Simulation summary

HSE06 predicts that lutetium replacing hafnium complexed with zirconium replacing hafnium in m-hafnium oxide (charge 0, spin 1/2, about C1 symmetry, nucleus: Lu with 7 O at 2.14 to 2.33 Å, part of the defect, 2.25 Å from the atom with the most spin) (remark: the isotropic part lacks core polarization) has a ¹⁷⁵Lu hyperfine eigenvalue with the smallest magnitude of -30.7 MHz, a principal ¹⁷⁵Lu hyperfine value (middle in size) of -32.1 MHz and a principal ¹⁷⁵Lu hyperfine value (largest in size) of -34.6 MHz.